Q: What does scalar-relativistic ωB97M-V give for an isolated Si⁰–In⁰ atom pair (collision treated classically, repulsive wall only, lowest state found, as a function of relative translational energy) (remark: not checked against measurements)?
A: The σ_m at 100 eV is 3.83 Å², the σ_m at 300 eV is 2.34 Å², the σ_m at 1000 eV is 1.21 Å² and the σ_m at 3000 eV is 0.576 Å².